First-principles data

bixbyite In$_2$O$_3$, Tc$_{In}$ defect, In site in a shell of 6 O, mean radius 2.18 Å, charge states +2 and +1 with net moments of 2 μB and 3 μB respectively, the +2 state being metastable
functional: HSE06 hybrid DFT
remark: the host also self-traps holes; such energies were too low in their lab check
vertical valence-band-to-defect transition energy, initial charge +2: 1.82 eV

rutile (TiO$_2$), Al$_{Ti}$ defect, μ$_{tot}$(q = 0) = 1 μB, μ$_{tot}$(q = -1) = 0 μB
functional: DD-r²SCAN
remark: depends on the cell's size; the host also self-traps holes; such values missed their lab check
vertical valence-band-to-defect transition energy, initial charge 0: 1.86 eV

baddeleyite-type HfO$_2$, N$_{O}$–Ta$_{Hf}$ pair, O site in a shell of 3 Hf, mean radius 2.08 Å, charge states +3 and +2 with net moments of 1 μB and 0 μB respectively, the +2 state being metastable
functional: r2SCAN meta-GGA
remark: one charge is never the lowest (negative U); the pair isn't bound at some charges; the host also self-traps holes; such energies were too low in their lab check
vertical valence-band-to-defect transition energy, initial charge +3: 2.22 eV